DFT results

* orthorhombic YPtGa₄ (Cmcm, orthorhombic): r²SCAN elastic shear modulus 44.6 GPa, elastic modulus (E) 117 GPa
* tetragonal RbBeP (P4/nmm, tetragonal): r2SCAN+rVV10 elastic shear modulus 22 GPa, elastic modulus (E) 51 GPa
* SrZnSb2 (P4/nmm): r2SCAN+rVV10 elastic shear modulus 21.1 GPa, elastic modulus (E) 54.7 GPa
* tetragonal LuNi (I4₁/amd, tetragonal): r²SCAN elastic shear modulus 30 GPa, elastic modulus (E) 82 GPa
* tetragonal Nb₂ReAu₂ (I4/mmm, tetragonal): r²SCAN elastic shear modulus 82 GPa, elastic modulus (E) 221 GPa
* BaSn2P2 (P63/mmc), no spin: r²SCAN elastic shear modulus 31 GPa, elastic modulus (E) 76 GPa
* ThIrGe3 (I4mm): r²SCAN elastic shear modulus 39 GPa, elastic modulus (E) 105 GPa
* orthorhombic Yb₂In (Pnma, orthorhombic): r²SCAN elastic shear modulus 20.8 GPa, elastic modulus (E) 52 GPa
* monoclinic HgAu₂SnSe₄ (Pc, monoclinic): r2SCAN+rVV10 elastic shear modulus 8.3 GPa, elastic modulus (E) 22.5 GPa
* orthorhombic Cu₂ZnTe₃ (Imm2, orthorhombic): r2SCAN+rVV10 elastic shear modulus 8.8 GPa, elastic modulus (E) 25.2 GPa
* Li2(N3)Br (Ibam): PBE elastic shear modulus 8.6 GPa, elastic modulus (E) 23 GPa
* MgCu2-type EuAl₂: r²SCAN elastic shear modulus 48 GPa, elastic modulus (E) 114 GPa
* trigonal anhydrous zinc sulfate (P3₁21, trigonal): r²SCAN elastic shear modulus 17 GPa, elastic modulus (E) 43 GPa
* tetragonal SrRhAl₄Si₂ (P4/mmm, tetragonal), ISPIN = 1: r²SCAN elastic shear modulus 59 GPa, elastic modulus (E) 147 GPa
* tetragonal Cs₂HgGeTe₄ (I-42m, tetragonal): r2SCAN+rVV10 elastic shear modulus 9.3 GPa, elastic modulus (E) 24.1 GPa
* NaLiAu4 (F-43m): r²SCAN elastic shear modulus 28 GPa, elastic modulus (E) 77 GPa
* NiHfS2 (Pnma): r²SCAN elastic shear modulus 60 GPa, elastic modulus (E) 153 GPa
* orthorhombic ZrReTc (Imma, orthorhombic): r²SCAN elastic shear modulus 40 GPa, elastic modulus (E) 114 GPa
* Li6BeMoO6F2 (Fm-3m): r²SCAN elastic shear modulus 48 GPa, elastic modulus (E) 130 GPa
* monoclinic ZnPdF₆ (P2₁/c, monoclinic): r2SCAN+rVV10 elastic shear modulus 21 GPa, elastic modulus (E) 53 GPa
* YMgAl (P-62m): r²SCAN elastic shear modulus 48 GPa, elastic modulus (E) 113 GPa
* trigonal ScOs₂C₂ (P-3m1, trigonal), ISPIN = 1: r²SCAN elastic shear modulus 73 GPa, elastic modulus (E) 198 GPa
* monoclinic K₃Ag₂AuBi₂ (C2/m, monoclinic): r2SCAN+rVV10 elastic shear modulus 12 GPa, elastic modulus (E) 31 GPa
* tetragonal LiBeN (P4/nmm, tetragonal): r²SCAN elastic shear modulus 89.3 GPa, elastic modulus (E) 219 GPa
* cubic Mo₆Cr₂CN (Fm-3m, cubic): r²SCAN elastic shear modulus 113 GPa, elastic modulus (E) 295 GPa
* cubic V₄C₃ (Pm-3m, cubic): r²SCAN elastic shear modulus 145 GPa, elastic modulus (E) 367 GPa
* PdO2 (Pnnm): r²SCAN elastic shear modulus 93 GPa, elastic modulus (E) 243 GPa
* rhombohedral Lu₂Ni₈Be₉ (R-3m, rhombohedral): r²SCAN elastic shear modulus 76 GPa, elastic modulus (E) 194 GPa
* cubic ZrAu₂Zn (Fm-3m, cubic): PBE elastic shear modulus 22 GPa, elastic modulus (E) 62 GPa
* Ti3InN (Pm-3m): r²SCAN elastic shear modulus 68.6 GPa, elastic modulus (E) 179 GPa
* tetragonal UTa₄N₄ (I4/m, tetragonal): r²SCAN elastic shear modulus 102 GPa, elastic modulus (E) 271 GPa
* hexagonal La₂Rh₃Ir₃B₄ (P6/mmm, hexagonal): r²SCAN elastic shear modulus 104 GPa, elastic modulus (E) 271 GPa